{"compound": "Sr3Cu2Ga7", "space_group": "C2/m", "system": "(100) face, 13.7 Å slab", "method": "BEEF-vdW", "theoretical energy band gap [eV]": 0.00}
{"compound": "Ca2Pd2Cu", "space_group": "Immm", "system": "(100) face, 4.2 Å slab", "method": "DFT (r2SCAN)", "remark": "doubtful", "mean density of states in a window of roughly ±0.2 eV centred on EF [states/eV per atom]": 0.513}
{"compound": "Zr3Pt3ZnAl2", "space_group": "Amm2", "method": "DFT (PBEsol)", "atomic volume [Å³/atom]": 17.3}
{"compound": "SnPtS3Te", "space_group": "Cm", "system": "Bi_Te (site 1 of 2), 1/4 substitution", "method": "SOGGA11", "remark": "doubtful: it includes the strain energy of another functional's geometry", "substitutional energy [eV]": 0.32}
{"compound": "WPt14Pd", "space_group": "P4/mmm", "system": "neutral W-on-Pt antisite (site 2 of 5), 32-atom cell, from the pure elements", "method": "BEEF-vdW", "E_form [eV]": -0.13}
{"compound": "rubidium nickel tribromide", "space_group": "P63/mmc", "system": "(10-10) face, 6.3 Å slab", "method": "r²SCAN+rVV10", "remark": "not the ground state", "largest atomic spin magnetic moment [Bohr magnetons]": 1.545}
{"compound": "TiMo2RuN4", "space_group": "P-3m1", "method": "DFT (r2SCAN)", "lattice parameter a [Å]": 2.864, "c [Å]": 11.11}
{"compound": "Rh4P4SeS3", "space_group": "R3", "method": "mBJ", "theoretical energy band gap [eV]": 1.77}
{"compound": "ScHfN2", "space_group": "R-3m", "system": "(11-20) face, 6.3 Å slab", "method": "hybrid DFT (HSE06)", "remark": "doubtful: it includes the strain energy of another functional's geometry", "E_surf [J m⁻²]": 3.14}
{"compound": "Hf3ZrV4C6N2", "space_group": "Pm", "method": "hybrid DFT (HSE06)", "mean density of states in a window of roughly ±0.4 eV centred on EF [states/eV per atom]": 0.227, "ΔE_mix vs. R-3m Hf2V2C3N and R-3m Zr2V2C3N [meV per atom]": -0.032}
{"compound": "KScTi2O6", "space_group": "C2/c", "method": "r²SCAN0", "theoretical largest Eg near the Fermi energy [eV]": 6.098, "theoretical E_LUMO − E_HOMO [eV]": 6.098}
{"compound": "Sc3Pd2", "space_group": "R-3", "method": "hybrid DFT (HSE06)", "mean density of states in a window of roughly ±0.4 eV centred on EF [states/eV per atom]": 0.795}
{"compound": "TiSn3S8", "space_group": "P-3m1", "system": "Se_S (site 3 of 4), 1/24 substitution", "method": "mBEEF", "remark": "doubtful: it includes the strain energy of another functional's geometry", "substitutional energy [eV]": 0.23}
{"compound": "TaTi2Si3", "space_group": "P2/m", "system": "neutral Va_Si (next to 4 Si, 4 Ta and 4 Ti), 36-atom host supercell, chemical potentials taken from the elemental phases", "method": "SG4", "remark": "doubtful: it includes the strain energy of another functional's geometry", "E_form [eV]": 2.44}
{"compound": "elemental iron", "space_group": "R-3m", "system": "(0001) face, 13.5 Å slab", "method": "DFT-LDA", "mean density of states in a window of roughly ±0.2 eV centred on EF [states/eV per atom]": 1.414}
{"compound": "MgZrPd", "space_group": "P31m", "system": "Ta_Zr, 1/9 substitution", "method": "DFT (r2SCAN)", "lattice parameter a [Å]": 7.361, "c [Å]": 3.601, "average nearest-neighbor distance at the 11-coordinate dopant site [Å]": 2.946, "relative change in mean atomic volume [%]": -1.128}